DFT results

Q: What does transition-state theory on HSE06-D3(BJ)//r²SCAN+rVV10 give for the etch step Cl2(g) → Cl (on the site's neighbour Si) + Cl (on the site's own Si), with the surface's Si-Si parted (the first reaction of Cl2 near the Si-Si back bond of (*O)(*Si)(*SiCl)SiCl; O inserted in one of its back bonds) on (2×1)-reconstructed Si(100) surface with each dimer atom capped by a single Cl (simulation cell of 1.18 nm²) (remark: r2SCAN+rVV10 missed its lab check on barriers; another bond may react more easily)?
A: The log10 of the rate of passage through the TS in s⁻¹ per free site from the gas-phase reactant at 1 Torr and 25 °C is -7.7, the log10 of the rate of passage through the TS in s⁻¹ per free site from the gas-phase reactant at 1 Torr and 250 °C is -3.3, the log10 of the rate of passage through the TS in s⁻¹ per free site from the gas-phase reactant at 1 Torr and 600 °C is -0.8, the log10 of the forward rate constant (s⁻¹) at 25 °C, starting from the adsorbed reactant is -1.1 and the log10 of the forward rate constant (s⁻¹) at 250 °C, starting from the adsorbed reactant is 4.4.

Q: What does transition-state theory on HSE06-D3(BJ)//r²SCAN+rVV10 with a ωB97M-V cluster correction give for the reaction O-WF5* + MeNH2 → O-WF4(NHMe)* + HF (co-reactant's ligand exchange; following O-H* + WF6 → O-WF5* + HF; the grafted W is bonded to one O of the surface) on α-cristobalite SiO2(101) slab with 4.9 single Si–OH groups per square nanometer of surface (in-plane supercell area of 1.63 nm²) (remark: r2SCAN+rVV10 missed its lab check on barriers; a higher saddle may lie on the way; the products lie above the transition state)?
A: The lg(r/s⁻¹) per vacant site for reaction from the gas phase at 100 °C and 1 Torr is 0.7, the lg(r/s⁻¹) per vacant site for reaction from the gas phase at 200 °C and 1 Torr is 0.8, the lg(r/s⁻¹) per vacant site for reaction from the gas phase at 300 °C and 1 Torr is 0.9, the lg(r/s⁻¹) per vacant site for reaction from the gas phase at 400 °C and 1 Torr is 0.9, the log_10 k(100 °C) for barrier crossing by the adsorbed reactant (k in s⁻¹) is 1.9 and the log_10 k(200 °C) for barrier crossing by the adsorbed reactant (k in s⁻¹) is 4.5.

Task: estimate the transition-state theory on rev-vdW-DF2//r²SCAN+rVV10 result for the etch step (*Ge)(*GeH)2Ge• + SF4(g) → (*Ge)(*GeH)2GeF + SF3(g) (the dangling bond taking F from SF4) on Ge(110):H (1 H per top Ge) (simulation cell of 1.36 nm²) (remark: r2SCAN+rVV10 missed its lab check on barriers; semilocal DFT tends to lower or remove radicals' barriers).
Answer: log10 of the rate of passage through the TS in s⁻¹ per free site from the gas-phase reactant at 1 Torr and 25 °C 2.2, log10 of the rate of passage through the TS in s⁻¹ per free site from the gas-phase reactant at 1 Torr and 250 °C 2.0, log10 of the rate of passage through the TS in s⁻¹ per free site from the gas-phase reactant at 1 Torr and 600 °C 2.1, log10 of the forward rate constant (s⁻¹) at 25 °C, starting from the adsorbed reactant 7.4, log10 of the forward rate constant (s⁻¹) at 250 °C, starting from the adsorbed reactant 9.7 and log10 of the forward rate constant (s⁻¹) at 600 °C, starting from the adsorbed reactant 11.0

Task: estimate the transition-state theory on rev-vdW-DF2//r²SCAN+rVV10 result for the reaction H(g) + SiH2Cl* → SiH2* + HCl(g) (abstraction by a radical) at a surface Si atom on otherwise H-covered cubic SiC(001)-2×1 (3C polytype) (next to an H-covered Si atom, in-plane cell area 1.52 nm²) (remark: r2SCAN+rVV10 missed its lab check on barriers).
Answer: log rate (base 10, s⁻¹ per free site) with the gas at 1 Torr as the initial state, at 1100 °C 4.9, log rate (base 10, s⁻¹ per free site) with the gas at 1 Torr as the initial state, at 1350 °C 5.1 and log rate (base 10, s⁻¹ per free site) with the gas at 1 Torr as the initial state, at 1600 °C 5.2

Q: What does transition-state theory on RPBE//r²SCAN+rVV10 give for the etch step (*N)2SiF2 + HF(g) → (*N)SiF3 + *NH (HF breaking the Si-N back bond, with a neighbouring group of the surface as the proton's relay; once the site has reacted with 1 HF) on β-Si3N4(10-10) (NH2: 4.5 nm⁻², NH: 4.5 nm⁻²) (simulation cell of 1.32 nm²) (remark: r2SCAN+rVV10 missed its lab check on barriers)?
A: The log10 of the rate of passage through the TS in s⁻¹ per free site from the gas-phase reactant at 1 Torr and 250 °C is -6.5, the log10 of the rate of passage through the TS in s⁻¹ per free site from the gas-phase reactant at 1 Torr and 600 °C is -2.7, the log10 of the forward rate constant (s⁻¹) at 25 °C, starting from the adsorbed reactant is -12.6, the log10 of the forward rate constant (s⁻¹) at 250 °C, starting from the adsorbed reactant is -1.8 and the log10 of the forward rate constant (s⁻¹) at 600 °C, starting from the adsorbed reactant is 4.0.

Q: What does transition-state theory on HSE06-D3(BJ)//r²SCAN+rVV10 give for the reaction NH2(g) + H* → NH3(g) (abstraction by a radical) at a surface C atom on H-covered diamond(001)-2×1 (1.01 nm² cell) (remark: r2SCAN+rVV10 missed its lab check on barriers)?
A: The log rate (base 10, s⁻¹ per free site) with the gas at 1 Torr as the initial state, at 700 °C is 3.1, the log rate (base 10, s⁻¹ per free site) with the gas at 1 Torr as the initial state, at 900 °C is 3.3 and the log rate (base 10, s⁻¹ per free site) with the gas at 1 Torr as the initial state, at 1100 °C is 3.5.

Task: estimate the transition-state theory on HSE06-D3(BJ)//r²SCAN+rVV10 result for the reaction GeCl4(g) → GeCl3* + Cl* (dissociative adsorption; GeCl3 goes to the Sn atom and Cl to the Ge atom) at neighbouring atoms of two dimers in one row (bare Ge and bare Sn) on otherwise hydrogen-terminated Ge(001) 2x1 surface (A = 2.56 nm² per surface cell) (remark: r2SCAN+rVV10 missed its lab check on barriers; a lower path may exist).
Answer: log rate (base 10, s⁻¹ per free site) with the gas at 1 Torr as the initial state, at 300 °C 3.2, log rate (base 10, s⁻¹ per free site) with the gas at 1 Torr as the initial state, at 400 °C 3.0, log rate (base 10, s⁻¹ per free site) with the gas at 1 Torr as the initial state, at 500 °C 2.9, base-10 logarithm of the rate constant (s⁻¹) at 300 °C, with the adsorbed state as the initial state 9.0, base-10 logarithm of the rate constant (s⁻¹) at 400 °C, with the adsorbed state as the initial state 9.5 and base-10 logarithm of the rate constant (s⁻¹) at 500 °C, with the adsorbed state as the initial state 9.9

Task: estimate the transition-state theory on rev-vdW-DF2//r²SCAN+rVV10 result for the reaction O-H* + SiMeCl3 → O-SiMeCl2* + HCl (first ligand exchange) on hydroxylated α-Al2O3 (0001) with a bridging OH density of 15.3 nm⁻² (in-plane supercell area of 1.37 nm²) (remark: r2SCAN+rVV10 missed its lab check on barriers).
Answer: lg(r/s⁻¹) per vacant site for reaction from the gas phase at 100 °C and 1 Torr -7.1, lg(r/s⁻¹) per vacant site for reaction from the gas phase at 200 °C and 1 Torr -5.5, lg(r/s⁻¹) per vacant site for reaction from the gas phase at 300 °C and 1 Torr -4.4, lg(r/s⁻¹) per vacant site for reaction from the gas phase at 400 °C and 1 Torr -3.6, log_10 k(100 °C) for barrier crossing by the adsorbed reactant (k in s⁻¹) -1.1 and log_10 k(200 °C) for barrier crossing by the adsorbed reactant (k in s⁻¹) 1.7

Q: What does transition-state theory on ωB97M-V//r²SCAN+rVV10 give for the ligand transfer O* + SO2Cl2 → O-SO2Cl* + Cl*, which hands Cl to a top Sc atom (originally bonded to 5 O) on clean Sc2O3(111) slab with the bixbyite structure (surface area of 1.67 nm² per cell) (remark: not checked against measurements; the ligand ends on another atom)?
A: The lg(r/s⁻¹) per free surface site at 150 °C, starting from the gas at a pressure of 1 Torr is 1.7, the lg(r/s⁻¹) per free surface site at 250 °C, starting from the gas at a pressure of 1 Torr is 1.4, the lg(r/s⁻¹) per free surface site at 350 °C, starting from the gas at a pressure of 1 Torr is 1.2, the base-10 logarithm of the forward rate constant in s⁻¹ at 150 °C, with the adsorbed state as the initial state is 2.2, the base-10 logarithm of the forward rate constant in s⁻¹ at 250 °C, with the adsorbed state as the initial state is 4.1 and the base-10 logarithm of the forward rate constant in s⁻¹ at 350 °C, with the adsorbed state as the initial state is 5.4.

Task: estimate the transition-state theory on ωB97M-V//r²SCAN+rVV10 result for the reaction Si2H6(g) → SiH3* + SiH3* (dissociative adsorption; SiH3 goes to the In atom and SiH3 to the As atom) at two bonded surface atoms (bare In and bare As) on InAs(110) clean surface (A = 1.57 nm² per surface cell) (remark: r2SCAN+rVV10 missed its lab check on barriers).
Answer: log rate (base 10, s⁻¹ per free site) with the gas at 1 Torr as the initial state, at 400 °C -5.5, log rate (base 10, s⁻¹ per free site) with the gas at 1 Torr as the initial state, at 550 °C -4.1, log rate (base 10, s⁻¹ per free site) with the gas at 1 Torr as the initial state, at 700 °C -3.1, base-10 logarithm of the rate constant (s⁻¹) at 400 °C, with the adsorbed state as the initial state 0.5, base-10 logarithm of the rate constant (s⁻¹) at 550 °C, with the adsorbed state as the initial state 2.6 and base-10 logarithm of the rate constant (s⁻¹) at 700 °C, with the adsorbed state as the initial state 4.1

Task: estimate the transition-state theory on HSE06-D3(BJ)//r²SCAN+rVV10 result for the etch step *TiF + HF(g) → *TiF-F + H (on 1 O), where F is shared with Ti (HF splitting its H-F bond) on fluorinated anatase TiO2(101), with 5.2 terminal F and 5.2 bridging F per nm² (at a site with one Ti that starts bonded to O at 1.86, O at 1.93, O at 1.93, O at 1.96, O at 2.00 and F at 1.98 Å, 1.16 nm² cell) (remark: not checked against measurements).
Answer: log10 of the rate of passage through the TS in s⁻¹ per free site from the gas-phase reactant at 1 Torr and 25 °C -25.4, log10 of the rate of passage through the TS in s⁻¹ per free site from the gas-phase reactant at 1 Torr and 250 °C -13.6, log10 of the rate of passage through the TS in s⁻¹ per free site from the gas-phase reactant at 1 Torr and 600 °C -7.2, log10 of the forward rate constant (s⁻¹) at 25 °C, starting from the adsorbed reactant -18.8 and log10 of the forward rate constant (s⁻¹) at 250 °C, starting from the adsorbed reactant -5.9

Q: What does transition-state theory on r²SCAN+rVV10 give for the reaction N-AlEt2* + NH2 → N-AlEt(CH2CH2)* + NH3 (hydrogen abstraction by a radical; following N-H* + AlEt3 → N-AlEt2* + C2H6; the grafted Al is bonded to one N and one NH2 of the surface) on AlN(10-10) with NH2 and H coadsorbed on all surface Al and N sites, respectively (one per site) (in-plane supercell area of 0.93 nm²) (remark: not checked against measurements)?
A: The lg(r/s⁻¹) per vacant site for reaction from the gas phase at 100 °C and 1 Torr is 5.0, the lg(r/s⁻¹) per vacant site for reaction from the gas phase at 200 °C and 1 Torr is 4.6, the lg(r/s⁻¹) per vacant site for reaction from the gas phase at 300 °C and 1 Torr is 4.5, the lg(r/s⁻¹) per vacant site for reaction from the gas phase at 400 °C and 1 Torr is 4.4, the log_10 k(100 °C) for barrier crossing by the adsorbed reactant (k in s⁻¹) is 10.2 and the log_10 k(200 °C) for barrier crossing by the adsorbed reactant (k in s⁻¹) is 10.8.